{"formula": "polar orthorhombic (Pca21) HfO2 with Sr on 3.12% of the cation sites and compensating vacancies on 1.56% of the O sites", "case": "epitaxially strained to the (001) plane of the polar phase at -1% biaxial strain, in its own lowest-energy orientation, single Hf31SrO63 SQS", "xc": "HSE06 on r²SCAN+rVV10 geometries", "remark": "not checked against measurements", "calculated E_g (counting any defect levels) [eV]": 5.34}
{"formula": "alpha-Al2O3", "case": "O-O pair (O_i–O_i), charge +1, spin 1/2, about C1 symmetry, nucleus: O with 4 Al at 1.84 to 2.05 Å, 2.25 Å from the atom with the most spin", "xc": "r²SCAN on HSE06 geometries", "remark": "in a test radical the isotropic part was over 25% off the all-electron value", "isotropic ¹⁷O HFCC [MHz]": -29.0, "¹⁷O axial hyperfine parameter b with A∥ = a + 2b [MHz]": -18.7}
{"formula": "F on O's site in amorphous In-Zn oxide (In:Zn = 2:1)", "xc": "DD-PBE0", "remark": "a learned potential made the glass; not checked against measurements; only 8 of 16 sites gave a value; some sites trap no further electrons; some of its traps are shallow in r2SCAN, and may ionise in a larger cell", "standard deviation of the (+1/-1) charge transition level over sites [eV]": 0.32}
{"formula": "transition state 3 in the aqueous-phase Y–O scission of the Y2O3 model cluster Y(OH)F(H2O)-OY(OH)2(H2O) by HF", "case": "3 further explicit waters, etchant at 1 mol/L, a path on which the metal first binds the new group; at this point: Y-O breaks", "xc": "ωB97M-V/SMD//B3LYP-D4", "bond order (Wiberg) of the Y–O linkage to the departing fragment": 0.10, "IAO atomic charge at the Y centre [e]": 1.52, "q_IAO(leaving O) [e]": -0.69}
{"formula": "Cl⁺ fragment ion production via e⁻ + Ti(SiCl3)Cl3 → Ti(SiCl3)Cl2 + Cl⁺ + 2e⁻ in the gas phase", "xc": "B2GP-PLYP-D3(BJ)//ωB97X-D3(BJ)", "remark": "not checked against measurements", "thermochemical threshold E_th(0 K) [eV]": 16.80}
{"formula": "S substituting for one Rh atom 2.2 Å beneath the stepped Rh(211) surface", "case": "S moves off-site on relaxation", "xc": "rev-vdW-DF2", "remark": "metastable, as the impurity lies over 1 eV lower away from the site", "S z-coordinate relative to the top atoms of the clean slab (positive towards vacuum) [angstrom]": -1.44, "displacement Δr of S from its nominal lattice site [angstrom]": 0.88, "shortest d(S–Rh) [angstrom]": 2.21, "q_Bader(S) [e]": -0.18, "maximum displacement of the host atoms [angstrom]": 0.20}
{"formula": "gaseous CH2CN", "case": "name: cyanomethyl radical", "xc": "r²SCAN-D4//ωB97X-D3(BJ)", "remark": "not checked against measurements", "vertical ionization energy [eV]": 10.46, "electron affinity (vertical) [eV]": 1.34, "negative-ion vertical detachment energy [eV]": 1.46}
{"formula": "gaseous Ti(OiPr)⁺", "case": "triplet, cation of: isopropoxotitanium", "xc": "PBE0-D3(BJ)//ωB97X-D3(BJ)", "remark": "the singlet is spin-contaminated, so the true gap is probably about twice this", "E(singlet) − E(triplet) [eV]": 0.43}